Compound & System & Theory & Remark & Activation barrier from the adsorbed reactant [eV] & Energy of the transition state relative to the gas-phase reactant [eV] \\
\hline
SiF$_{4}$* → SiF$_{3}$* + F* on Mo(110) & - & rev-vdW-DF2 & this method missed its lab check; the saddle is mainly another motion than the bond's breaking & 0.16 & -0.06 \\
the reaction Ru(chd)(CO)3* → Ru(CO)3* + chd* on Ru(0001) precovered with 7.5 NH per nm² & 1.59 nm² cell, chd: 1,3-cyclohexadiene & r2SCAN+rVV10//rev-vdW-DF2 & the same calculation in rev-vdW-DF2 missed its lab check on clean surfaces' barriers; only an estimate, as no saddle converged & 2.08 & -1.52 \\